Calculated properties

Q: What does rev-vdW-DF2 give for an ordered monolayer of the phosphonic acid C8H19O3P (R-PO(OH)2 → RPO3H* + H*, R = octyl, H* on a surface anion) on bare wurtzite ZnO(10-10) (2.98 molecules/nm², 1 per cell)?
A: The number of gauche bonds in the tails is 0 per cell, the mean number of bonds to the surface is 2 per molecule and the mean bond length from the molecule's O to the surface's Zn is 1.96 Å.

Task: estimate the DFT-r2SCAN result for a Ga atom (bonded to 4 O; 3.43 Å from the defect) at interstitial H (charge -1; as H on metal; nearest metals Ga at 1.5 Å, In at 3.0 Å, Ga at 3.2 Å, Ga at 3.4 Å and Ga at 3.5 Å) in a-InGaZnO4 at a low density of 4.75 g/cm³ (remark: such values missed their lab check; a learned potential made the glass; usually not the lowest form at this charge).
Answer: quadrupole coupling C_Q of ⁷¹Ga -15.8 MHz and field-gradient asymmetry η 0.73

Q: What does DFT-r2SCAN give for Cl on O's site in amorphous In-Ga-Zn oxide (In:Ga:Zn = 1:4:1) (at an O site originally bonded to Ga at 1.83 Å, Ga at 1.92 Å, Ga at 2.15 Å, Fermi level at the conduction band minimum, against ½Cl2 and ½O2) (remark: a learned potential made the glass; not checked against measurements; one site in one model)?
A: The formation energy (charge +1) is 1.86 eV.

Task: estimate the r²SCAN+rVV10 result for a Ru atom (bonded to 6 C, and to 2 Al and 2 Ru of the surface) of intact adsorbed (2,4-dimethylpentadienyl)(ethylcyclopentadienyl)ruthenium on clean RuAl(110) surface (areal coverage of 1.00 per square nanometer) (remark: partly dissociated, with a bond stretched by over 18%).
Answer: shortest bond length Ru-C 2.15 Å, longest bond length Ru-C 2.48 Å, shortest bond length Ru-Al (to the surface) 2.57 Å, longest bond length Ru-Al (to the surface) 2.62 Å, shortest bond length Ru-Ru (to the surface) 2.76 Å and longest bond length Ru-Ru (to the surface) 2.88 Å

Task: estimate the DFT-r2SCAN result for t-phase HfO2 (space group P42/nmc) with 25 cation% Ce (fully relaxed Hf24Ce8O64 supercell, one special quasi-random structure) (remark: the tetragonal cell is distorted, and is tetragonal only on average).
Answer: shortest edge of the pseudocubic cell 5.164 Å, middle edge of the pseudocubic cell 5.182 Å and longest edge of the pseudocubic cell 5.309 Å

Q: What does RPBE//r²SCAN+rVV10 give for the reaction Y(acac)2* + F* + Sn(acac)2(g) → Y(acac)3* + SnF(acac)(g) at a top Y atom (originally bonded to 3 O and 3 F) on fluorinated bixbyite Y2O3(111), with 3.1 F per nm² (1.94 nm² cell) (remark: not checked against measurements; a state may be metastable)?
A: The reaction energy of the ligand's uptake is 0.92 eV.

Task: estimate the r²SCAN with semicore states result for a Zn atom (bonded to 4 O at 1.94 to 2.08 Å) in amorphous In-Ga-Zn oxide (In:Ga:Zn = 4:2:3) (defect-free, quenched sample 6) (remark: such values missed their lab check; a learned potential made the glass).
Answer: quadrupole coupling C_Q of ⁶⁷Zn -21.7 MHz

Q: What does DFT-r2SCAN give for Ge migration by the interstitial mechanism in zinc-blende GaAs (F-43m) (path: the lowest for long-range travel, charge +2) (remark: a rival form or path lies close; this method missed its lab check)?
A: The migration barrier at a hydrostatic volume change of -1.5% is 1.403 eV, the migration barrier at a hydrostatic volume change of +1.5% is 1.277 eV, the migration barrier at -2% biaxial strain in the (001) plane in the most favourable orientation is 1.386 eV, the migration barrier at -1% strain under uniaxial stress along [110] in the most favourable orientation is 1.321 eV and the migration barrier at +1% strain under uniaxial stress along [110] in the most favourable orientation is 1.261 eV.

Task: estimate the transition-state theory on rev-vdW-DF2//r²SCAN+rVV10 result for the reaction Mo(CO)6 → MoC6O6(NH2)* (in which the surface's Si-N bond parts, with what it took from the surface in brackets) at a full inhibitor layer of hexafluoroacetylacetone (enol) (bound by Hhfac + NH2* → C5HO2F6* + NH3; 1.7 per nm²), less one molecule per cell, on amorphous Si3N4 with 4.3 NH2 and 4.3 NH per 100 Å² of surface (10 Pa gas pressure, 1.16 nm² cell) (remark: not checked against measurements; its edge-sharing tetrahedra may be unusually reactive; one patch of a glass that a learned potential made; the slab has a lower form; with estimated vibrations).
Answer: log10 of the rate constant of the reaction from the adsorbed state in s⁻¹ (250 °C) -2.4

Task: estimate the rev-vdW-DF2 result for AlH(MeCp) adsorbed on Al/Sc-terminated Al3Sc(111).
Answer: net Bader charge on the adsorbate -0.21 e, work function change on adsorption (one adsorbate per 1.16 nm²) -0.58 eV and highest harmonic wavenumber of the adsorbate 3153 cm-1

Q: What does RPBE + transition-state theory with a kT/h prefactor give for regular zirconium-oxygen bond near the interface of amorphous ZrO2 on amorphous SiO2 (2.1 Å into the amorphous ZrO2 from interface 1, total charge 0, reaction: Zr-O + H2 → Zr-H + H-O) (remark: one path at one site in one model; not checked against measurements)?
A: The log10 of the zero-point-corrected forward rate per second (at 125 °C) is -16.9, the log10 of the zero-point-corrected forward rate per second (at 400 °C) is -4.5, the log10 of the zero-point-corrected reverse rate per second (at 125 °C) is 10.2 and the log10 of the zero-point-corrected reverse rate per second (at 400 °C) is 11.5.

Q: What does ωB97X-D3(BJ) give for gaseous Ga(allyl)3⁻ (doublet, anion of: tris(allyl)gallium)?
A: The shortest Ga-C distance (center to ligand) is 2.052 Å, the longest Ga-C distance (center to ligand) is 3.863 Å, the smallest allyl-Ga-allyl angle is 84 degrees and the largest allyl-Ga-allyl angle is 114 degrees.

Q: What does B3LYP-D4/C-PCM give for the third transition state in the aqueous cleavage of the Si-Si bond of Si(OSiH3)3-SiH3 (a cluster model of silicon under its native oxide) by HF2⁻ (3 further explicit waters, etchant at 1 mol/L, associative path; at this point: 2 H transfers)?
A: The Si-Si distance (bond to the leaving group) is 4.070 Å and the magnitude of the imaginary frequency is 474 cm-1.

Q: What does r²SCAN+rVV10 give for the reaction O(surface) + 2 HF(g) → 2 F(surface) + H2O(g) on fluorinated MgO(111), with 13.1 bridging F per nm², after replacing 6.6 O per nm² by 2 F each (0.92 nm² cell) (remark: not checked against measurements; a rebuilt layer, which a real surface needn't reach)?
A: The mean reaction energy (from zero up to this coverage) is -1.71 eV and the mean reaction energy (from 4.4 per nm² up to this coverage) is -1.97 eV.

Q: What does transition-state theory on r²SCAN+rVV10 give for the reaction RuO4 → RuO3* + O* at a full inhibitor layer of HCOOH (bound by HCOOH → CHO2* + ½ H2; 6.7 per nm²), less one molecule per cell, on clean Cu(111) (10 Pa gas pressure, 1.48 nm² cell) (remark: not checked against measurements; from a constrained structure, not a true saddle; the inhibitors move aside, over an unknown barrier; with estimated vibrations)?
A: The Arrhenius activation energy of the reaction from the adsorbed state (250 °C) is 0.85 eV, the log10 of the prefactor of the reaction from the adsorbed state in s⁻¹ (250 °C) is 13.2, the log10 of the rate constant of the reaction from the adsorbed state in s⁻¹ (250 °C) is 5.0, the log10 of the reverse rate constant in s⁻¹ (250 °C) is 1.6 and the log10 of the forward rate per site in s⁻¹, ignoring the reverse reaction (250 °C) is 4.2.

Q: What does ωB97M-V//ωB97X-D3(BJ) give for gaseous Ni(PH3) (name: (phosphine)nickel)?
A: The ground-state spin multiplicity is 1.

Q: What does ωB97M-V//ωB97X-D3(BJ) give for the gas-phase dissociation SiF2(OiPr) → SiF(OiPr) + F (remark: not checked against measurements)?
A: The bond dissociation energy at 0 K is 4.30 eV.

Task: estimate the r²SCAN+rVV10 result for 3-hexyne adsorbed on TiN(111), with a full layer of O in the places of the next N (molecularly adsorbed at 0.68 per nm²) (remark: an idealized termination; a bond of the surface opens).
Answer: deformation energy of the surface 1.47 eV, deformation energy of the adsorbate 0.07 eV, interaction energy of the deformed adsorbate and surface -2.31 eV and nonlocal dispersion term of the adsorption energy -0.35 eV

Task: estimate the DD-r²SCAN result for the B–Ni complex (B_Si–Ni_i) in diamond cubic elemental silicon (Fd-3m) (most stable geometry for each charge state).
Answer: relaxation volume (charge 0) -12.8 Å³, slope of the formation energy with tensile biaxial strain in the (001) plane (charge 0, minimum over orientations) 66 meV/%, slope of the formation energy with tensile biaxial strain in the (001) plane (charge 0, maximum over orientations) 117 meV/%, slope of the formation energy with tensile strain under uniaxial stress along [110] (charge 0, minimum over orientations) 23 meV/% and slope of the formation energy with tensile strain under uniaxial stress along [110] (charge 0, maximum over orientations) 59 meV/%

Task: estimate the HSE06 on r²SCAN+rVV10 geometries result for Si:HfO2 in the antipolar Pbca phase, 6.25 cation% Si (coherent with the (001) plane of the polar phase at 0% biaxial strain, in its own most stable orientation, one SQS supercell (Hf30Si2O64)) (remark: not checked against measurements).
Answer: calculated band gap (counting any defect levels) 5.48 eV

Task: estimate the ωB97X-D3(BJ) result for the reactant complex of the gas-phase ligand exchange Pt(CH3)2(cod) + AlCl3 → Pt(CH3)(cod)Cl + Al(CH3)Cl2 (singlet; cod: 1,5-cyclooctadiene).
Answer: entropy at 298 K and 1 bar relative to the separated reactants -177.3 J/(mol K), Pt-Al distance (additional bond between the two reactants) 2.53 Å, Pt-Al Mayer bond order (additional bond between the two reactants) 0.51 and total Hirshfeld charge on the first reactant's atoms 0.41 e

Task: estimate the DFT-HSE06 result for the B–vacancy complex (B_Si–V_N) in sinoite (disilicon dinitride oxide) (charge -1, spin 1/2, about C1 symmetry, nucleus: O with 2 Si at 1.61 to 1.65 Å, 4.71 Å from the atom with the most spin) (remark: this charge is never the stable one).
Answer: net p spin on the atom (in its PAW sphere) 0.021 electrons

Q: What does PBEsol with a finer k-mesh on r²SCAN+rVV10 geometries give for a shorted capacitor of tetragonal (P4mm) PbTiO3 (001) between Pt(001) electrodes (16 cation planes thick, ending in TiO2 below and PbO above, fcc Pt strained to fit the film, abrupt single-domain model, at the top electrode) (remark: the same calculation in r2SCAN+rVV10 missed its lab check; a band edge is near the Fermi level in r2SCAN+rVV10, so carriers may spill into the film; includes any change in the interface's bonding)?
A: The change in the electron barrier on polarization switching (pointing away from the electrode minus toward it) is 0.24 eV.

Q: What does DFT-HSE06 give for an interstitial Cu atom in beta-carborundum (ground-state configuration along the migration path) (remark: not checked against measurements)?
A: The relaxation volume (charge +1, Fermi level at the valence band top) is 10.1 Å³ and the relaxation volume (charge +1, Fermi level at the conduction band bottom) is 9.7 Å³.